Calculated properties

A neutral W-site vacancy (site 2 of 2) in hexagonal TaW4N5 (No. 187) (periodic cell with 40 atoms) was studied in r²SCAN, where its near-Fermi-level density of states (DOS, window half-width ≈ 0.4 eV) equals 0.379 states/eV per atom.

Within PBEsol, the (11-20) surface of Mg2YPd4Al (R-3m) (4.5 Å film) is found to have an electron work function of 3.63 eV.

A Hg dopant on an Ag site in tetragonal LiAgSO4 (No. 82) (sublattice concentration 1/5) was studied in r²SCAN, where its lattice constant a equals 5.126 Å, its unit-cell parameter c equals 7.517 Å, its average distance from the impurity site to the 4 nearest atoms equals 2.578 Å and its change in cell volume per atom equals 2.171 %.

orthorhombic HgZnSeTe (No. 31) was studied in r²SCAN, where its heat of formation equals -0.45 eV per atom.

Within r²SCAN, the tetragonal tristrontium aluminate(101) surface (No. 139) (slab thickness = 7.4 Å) is found to have a surface energy σ of 1.04 J/m2.

A sheet of CaI2 (R-3m) (1 layer) was studied in rVV10, where its theoretical bandgap equals 3.69 eV. As measured, bulk CaI2 (P-3m1) has a band gap of 6.0 eV.

tetragonal NaAgGa2Se4 (No. 82) was studied in r²SCAN (remark: doubtful: the cell and its end members may not have kept one structure), where its ΔE_mix vs. I-42d AgGaSe2 and I-42d NaGaSe2 equals 13.40 meV atom⁻¹.

triclinic Mg3Zn18S9P2Te10 (No. 1) (middle pair) was studied in r2SCAN+D3(BJ)+SOC (remark: doubtful: it includes the strain energy of another functional's geometry), where its defect pairing energy (negative when pairing is favourable) equals 0.093 eV.

Within PBEsol, a neutral Zr-on-Tl antisite defect in orthorhombic TlCuZrSe3 (No. 63) (periodic cell with 36 atoms) is found to have a theoretical gap between the highest occupied and lowest unoccupied levels of 0.000 eV.

Within r2SCAN+D3(BJ)-ATM, Cs substituting for Na in KNa2VO4 (I-42m) (1 in 8) is found to have a theoretical largest energy gap near the Fermi level of 4.252 eV and a theoretical gap between the highest occupied and lowest unoccupied levels of 4.252 eV.

Within r²SCAN, the (100) surface of CoPd2 (C2/m) (4.8 Å film) is found to have a surface energy σ of 1.83 J/m2.

Within DD-RSH-CAM, monoclinic CaMgMo2O8 (No. 3) is found to have a theoretical bandgap of 5.18 eV.

Within r²SCAN, a neutral Pt self-interstitial in hexagonal Pt2BiSb (No. 187) (periodic cell with 32 atoms) is found to have a near-Fermi-level density of states (DOS, window half-width ≈ 0.4 eV) of 0.482 states/eV per atom.

Within AM05, orthorhombic NbCoSi (No. 62) (remark: doubtful: it includes the strain energy of another functional's geometry) is found to have a heat of formation of -0.84 eV per atom.

A Mn dopant on a Sc site in trigonal ScAl2Si2 (No. 164) (16.7% Mn doping) was studied in PBEsol+DMFT, where its largest long-lived d-shell local moment in the paramagnetic state equals 3.680 Bohr magnetons and its maximum instantaneous local moment of a d shell equals 3.798 Bohr magnetons.

Within rev-vdW-DF2, monoclinic AsPSe3 (No. 12) is found to have a heat of formation of -0.03 eV per atom.